{"compound": "P₅Ti₂V₃", "space_group": "P6₃/mmc, no. 194", "method": "r²SCAN+rVV10", "E_form [eV atom⁻¹]": -1.0}